Simulation summary

With PBEsol ΔSCF on r²SCAN+rVV10 geometries, we obtain for a surface O atom (bonded to 2 Hf; 0.8 Å below the adsorbate-free surface's top heavy atom) beside reacted hexafluorobutadiene (turned into C4HF6 (with H from the slab, on Hf and O)) on hydroxylated monoclinic HfO2(001), with 7.6 bridging OH per nm² (coverage 0.95 per nm²) (remark: its lab check passed, but had no case like this; other products may be lower) an O 1s core ionization energy (relative to the vacuum level of the surface with no adsorbate, calibrated using one experimental peak) of 534.32 eV and an O 1s core-level shift with respect to the substrate line of -1.09 eV.